Compound & Space group & System & Method & Remark & Electron affinity (EA) [eV] & expt. \\
\hline
fluorite-type strontium chloride & #225 & (111) face, slab thickness = 8.0 Å & r2SCAN+rVV10+SOC & - & 1.67 & - \\
WSSe & #8 & freestanding sheet, layer count 1 & LDA & doubtful & 4.26 & - \\
AlGaCu$_{2}$O$_{4}$ & #164 & (10$\bar{1}$0) face, slab thickness = 12.6 Å & PBEsol & - & 4.06 & - \\
MgPbO2 & P4mm & sheet, 1 layer & rev-vdW-DF2 & doubtful & 2.42 & - \\
diamond-cubic Ge & Fd-3m & (001) surface, 17.3 Å film, hydrogen-capped & PBE & - & 4.11 & - \\
Y$_{2}$O$_{3}$ (yttrium oxide) & #114 & (001) face, slab thickness = 11.7 Å & PBEsol & - & 1.65 & Y2O3 (Ia-3): electron affinity 1.84 eV \\
2H-silicon carbide & #186 & (10$\bar{1}$0) face, 16.1 Å thick hydrogen-passivated film & PBE & - & 2.38 & - \\
Mg3Zn2O5 & Immm & (010) surface, 8.6 Å film & r2SCAN & - & 2.18 & - \\
rocksalt lithium chloride & #225 & (110) face, slab thickness = 3.6 Å & PBE+D3(BJ) & - & 1.84 & - \\
Bi2O2Se & I4/mmm & (101) surface, 7.4 Å film & HSE06@PBE & - & 2.75 & - \\
SnO & Pmn21 & sheet, 1 layer & LDA & - & 3.14 & SnO (P4/nmm): electron affinity 3.8 eV (printed film about 4 nm thick, UPS) \\
ordered AlAs$_{0.5}$P$_{0.5}$ & #156 & (11$\bar{2}$0) face, slab thickness = 5.9 Å & HSE06@PBE & - & 4.20 & - \\
GaTeCl & #58 & freestanding sheet, N = 2 layers & PBE+D3(BJ) & - & 4.26 & - \\
HfSe$_{2}$ (hafnium diselenide) & #14 & (001) face, slab thickness = 6.6 Å & PBE & - & 4.72 & - \\
Ge$_{3}$C & #156 & (11$\bar{2}$0) face, slab thickness = 7.1 Å & PBE & - & 4.22 & - \\
Al$_{5}$NP$_{4}$ & #44 & (100) face, slab thickness = 3.7 Å & PBE+D3(BJ) & - & 3.83 & - \\